DFT results

Compound; Symmetry; Theory; Magnetic moment [μB/atom]
BiOsO4; C2/c; DFT (r2SCAN); 0.00
Ca(BH4)2; P42/m; DFT (r2SCAN); 0.00
CaCd2P2; P-3m1; HSEsol; 0.00
RbCuFeF7; C2; r2SCAN+U; 0.00